DFT results

Task: estimate the HSE06 on r2SCAN geometries result for an In atom (neighbours O at 2.08, 2.09, 2.17, 2.18 and 2.23 Å; nearest metal Ga at 2.96 Å; 4.73 Å from the defect) at an O vacancy with one H 3.2 Å away (charge 0; as H on metal; the missing O was bonded to 3 In and 1 Ga; the metals nearest to the vacant site are In at 1.9 Å, Zn at 2.1 Å, In at 2.3 Å, Ga at 3.0 Å and Ga at 3.5 Å) in amorphous InGaZnO4 of low density (5.53 g/cm³) (remark: a learned potential made the glass; this form is never the stable one in HSE06).
Answer: spin-up minus spin-down s-electron count in the atomic PAW sphere 0.004 electrons, p component of the local spin magnetization in the PAW sphere 0.001 electrons and spin-up minus spin-down d occupation in the atom's PAW sphere 0.000 electrons